Simulation summary

Q: What does HSE06 hybrid DFT give for Mg2PbGeN4 (space group Pmn21)?
A: The calculated band gap is 1.82 eV.

Task: estimate the HSE06 hybrid DFT result for AgPtTi (space group No. 107).
Answer: calculated band gap 0.00 eV

Q: What does HSE06 hybrid DFT give for Ag₂SiTe₃ (space group No. 36)?
A: The calculated band gap is 1.27 eV.

Task: estimate the r2SCAN meta-GGA result for MgPb₄S₃Se₂ (space group No. 107).
Answer: calculated band gap 1.03 eV

Q: What does HSE06 hybrid DFT give for Si₃CO₈ (space group No. 5)?
A: The calculated band gap is 7.94 eV.

Task: estimate the r²SCAN+rVV10 result for PtPdTe₂O₆ (space group No. 2).
Answer: calculated band gap 0.90 eV

Q: What does HSE06 hybrid DFT give for face-centered cubic Pd (+3.6% uniaxial strain along [110], other dimensions held)?
A: The calculated band gap is 0.00 eV.
When unstrained Pd (Fm-3m) is measured, the band gap is 0 eV (a metal, no gap).

Q: What does TPSS give for Na2LiRhH6 (space group P-3m1) (+0.8% biaxial strain in the (0001) plane)?
A: The calculated band gap is 3.34 eV.